DFT results

At the GGA-PBE level, a neutral zinc vacancy defect (Vac_{Zn}) in K4ZnP2 (R-3m) (28-atom simulation cell) shows a total magnetic moment per cell of 2 Bohr magnetons and a maximum local spin moment of 0.268 Bohr magnetons.

At the GGA-PBEsol level, a neutral Se vacancy in a sheet of Zr3S4Se2 (27-atom cell) (remark: doubtful) shows a total magnetic moment per cell of 0.495 Bohr magnetons and a maximum local spin moment of 0.035 Bohr magnetons.

According to GGA-PBE, a gallium atom occupying a nickel lattice site (Ga_{Ni}) in MnNiCl4 (Cmmm) (1 in every 4 substituted) (remark: doubtful: the moment doesn't fit the electron count, so bands are partly filled on this k-mesh) has a total magnetic moment per cell of 14.85 Bohr magnetons and a maximum local spin moment of 4.361 Bohr magnetons.

At the rev-vdW-DF2 level, a lead atom occupying an indium lattice site (Pb_{In}) (site 1 of 5) in In5AlAs6 (P3m1) (1 in every 15 substituted) (remark: doubtful) shows a total magnetic moment per cell of 0.356 Bohr magnetons and a maximum local spin moment of 0.039 Bohr magnetons.

According to SCC-DFTB+LJ (tight binding), a neutral hydrogen interstitial (H_{i}) in C (Fmmm) (24-atom simulation cell) (remark: doubtful) has a total magnetic moment per cell of 0.000 Bohr magnetons and a maximum local spin moment of 0.000 Bohr magnetons.

According to GGA-PBE, a neutral fluorine interstitial (F_{i}) in LiAsF6 (R-3) (32-atom simulation cell) has a total magnetic moment per cell of 1 Bohr magnetons and a maximum local spin moment of 0.557 Bohr magnetons.

At the GGA-PBEsol level, a neutral titanium vacancy defect (Vac_{Ti}) in rutile TiO2 (P42/mnm) (24-atom simulation cell) (remark: doubtful: the moment doesn't fit the electron count, so bands are partly filled on this k-mesh) shows a total magnetic moment per cell of 3.696 Bohr magnetons and a maximum local spin moment of 0.586 Bohr magnetons.

At the GGA-PBEsol level, an aluminum atom occupying a silicon lattice site (Al_{Si}) in ZnCdGeSiO6 (R3) (1 in every 4 substituted) shows a total magnetic moment per cell of 1 Bohr magnetons and a maximum local spin moment of 0.075 Bohr magnetons.

At the PBE+D3 level, a germanium atom occupying a phosphorus lattice site (Ge_{P}) in thortveitite-type Mg2P2O7 (25% Ge doping) shows a total magnetic moment per cell of 1 Bohr magnetons and a maximum local spin moment of 0.225 Bohr magnetons.

According to LDA, a gallium atom occupying a silicon lattice site (Ga_{Si}) in Ge3Si3N8 (P-6) (1 in every 6 substituted) (remark: doubtful) has a total magnetic moment per cell of 0.477 Bohr magnetons and a maximum local spin moment of 0.152 Bohr magnetons.

According to LDA, neutral antisite selenium on the phosphorus sublattice (Se_{P}) in AlPSe4 (C2) (36-atom simulation cell) (remark: doubtful) has a total magnetic moment per cell of 0.458 Bohr magnetons and a maximum local spin moment of 0.039 Bohr magnetons.

According to SCAN, an aluminum atom occupying a silicon lattice site (Al_{Si}) (site 1 of 2) in SnGeSi2O8 (Pm) (25% Al doping) (remark: doubtful) has a total magnetic moment per cell of 0.147 Bohr magnetons and a maximum local spin moment of 0.036 Bohr magnetons.

At the revPBE level, an oxygen atom occupying a nitrogen lattice site (O_{N}) (next to 6 Al) in ScAl3N4 (Pm-3m) (25% O doping) (remark: doubtful) shows a total magnetic moment per cell of 0.000 Bohr magnetons and a maximum local spin moment of 0.000 Bohr magnetons.

At the GGA-PBEsol level, a bismuth atom occupying a titanium lattice site (Bi_{Ti}) in BaSrTiZrO6 (F-43m) (1 in every 4 substituted) (remark: doubtful) shows a total magnetic moment per cell of 0.406 Bohr magnetons and a maximum local spin moment of 0.089 Bohr magnetons.

According to HSE06, a germanium atom occupying an aluminum lattice site (Ge_{Al}) in InAlP2 (P-4m2) (1 in every 8 substituted) (remark: doubtful) has a total magnetic moment per cell of 0.000 Bohr magnetons and a maximum local spin moment of 0.000 Bohr magnetons.

At the GGA-PBE level, a neutral barium vacancy defect (Vac_{Ba}) in orthorhombic BaCl2 (24-atom simulation cell) shows a total magnetic moment per cell of 1.998 Bohr magnetons.